First-principles data

Task: estimate the r2SCAN meta-GGA result for the Hᵢ-V_Se complex in zinc selenide (in the q = -1 charge state) (remark: such values missed their lab check, which had only other elements).
Answer: initial-state Se 3d binding-energy shift from the perfect crystal (mean over 4 atoms 4.5 Å from the defect's centre) -0.52 eV